First-principles data

formula; space group; theory; calculated band-gap energy [eV]; observed
CuCr2O4; I41/amd; r2SCANh; 1.6; -
ordered CaTe₀.₈S₀.₂; Immm; DFT (r2SCAN); 1.9; -
Ca₂SF₂; P-3m1; hybrid DFT (HSE06); 4.8; -
BeLiAs; P4/nmm; hybrid DFT (HSE06); 1.6; -
Sc2Ge2O7; Fd-3m; DFT (r2SCAN); 4.2; -
orthorhombic KClO₄; -; hybrid DFT (HSE06); 8.0; band gap 6.0 eV (approximate value)
CsBrF₄; Immm; r2SCAN+rVV10; 3.8; -
Mg2Cd2Te3Se; Cm; hybrid DFT (HSE06); 2.1; -
CaZrGeO5; P-1; hybrid DFT (HSE06); 5.7; -
YCu2P2; P-3m1; DFT (r2SCAN); 0.0; -
BaCaMgAs2; Cmc21; hybrid DFT (HSE06); 1.2; -
Bi₂Te₃; C2/m; rev-vdW-DF2; 0.0; Bi2Te3 (R-3m): band gap 0.15 eV (300 K)
HgRb₄S₃; Cc; DD-RSH-CAM with spin-orbit coupling; 4.0; -
SrAsF₅; Pbcm; hybrid DFT (HSE06); 6.8; -
Ba3Hf2O7; I4/mmm; SCAN; 4.1; -
BaNaBO₃; C2/m; hybrid DFT (HSE06); 5.5; -